A (100)-oriented film of PSnSr (~9 Å thick, indexed on the ordered crystal's axes, outermost Sn replaced by Ga) was studied in PBE+D3(BJ), where its DOS near EF (about ±0.2 eV) equals 0.260 states/eV per atom.

NbCo3 [P63/mmc] was studied in RPBE, where its DOS near EF (about ±0.2 eV) equals 0.966 states/eV per atom.

Within PBE, the (101) surface plane of CuO [P4_2/mmc, tetragonal] (d_slab = 5.1 Å) is found to have a DOS near EF (about ±0.2 eV) of 0.717 states/eV per atom.

Within PBE, Pb2Pd [I4/mcm, tetragonal] is found to have a DOS near EF (about ±0.2 eV) of 0.517 states/eV per atom.

Within revPBE, the (001) surface plane of orthorhombic GeNi [Pnma, orthorhombic] (d_slab = 5.7 Å) is found to have a DOS near EF (about ±0.2 eV) of 0.550 states/eV per atom.

Within PBE, the (100) surface plane of AsNbSi [P4/nmm, tetragonal] (d_slab = 7.0 Å) is found to have a DOS near EF (about ±0.2 eV) of 0.598 states/eV per atom.

The (100) surface of TiCoNiSi6 [I4mm] (3.6 Å film) was studied in LDA (remark: doubtful), where its DOS near EF (about ±0.2 eV) equals 0.319 states/eV per atom.

CGe6Si [P3m1, trigonal] was studied in PBE (remark: doubtful), where its DOS near EF (about ±0.2 eV) equals 0.066 states/eV per atom.

Within PBEsol, a free-standing 2D crystal of 6R-S2Ta (2 ML) is found to have a DOS near EF (about ±0.2 eV) of 0.605 states/eV per atom.

Within LDA, the (001) surface plane of Mg3Ru2 [P4_132, cubic] (d_slab = 5.2 Å) is found to have a DOS near EF (about ±0.2 eV) of 0.556 states/eV per atom.

Within PBE, NTa2 [P-31m, trigonal] is found to have a DOS near EF (about ±0.2 eV) of 0.351 states/eV per atom.

Within PBE, the (100) surface plane of Ni2Si2Y [I4/mmm, tetragonal] (d_slab = 5.9 Å) is found to have a DOS near EF (about ±0.2 eV) of 0.596 states/eV per atom.

The (11-20) surface of Ti3HfCN3 [R3m] (6.2 Å film) was studied in PBE, where its DOS near EF (about ±0.2 eV) equals 0.530 states/eV per atom.

Within r2SCAN, a (101)-oriented film of Si2W (about 9 Å thick, with germanium in place of the outermost silicon) is found to have a DOS near EF (about ±0.2 eV) of 0.395 states/eV per atom.

The (11-20) surface plane of PdPtTe2 [P-3m1, trigonal] (d_slab = 4.2 Å) was studied in PBEsol, where its DOS near EF (about ±0.2 eV) equals 1.145 states/eV per atom.

Within PBE, the (100) surface plane of Ge2NiPd [Pmn2_1, orthorhombic] (d_slab = 7.0 Å) is found to have a DOS near EF (about ±0.2 eV) of 0.463 states/eV per atom.